First-principles data

## HfO2(-111) (monoclinic, clean surface), N atom (in C6H18N3Sn; bonded to 2 C and Sn) of the adsorbed product of the step Sn(NMe2)4 → Sn(NMe2)3* + NMe2*, adsorption density 0.76 nm⁻²
HSE06 ΔSCF on r2SCAN+rVV10 geometries results
remark: its lab check passed, but had no case like this; the product may have lower forms
EB(N 1s) (adsorbate-free surface E_vac = 0, calibrated to one experimental line): 403.48 eV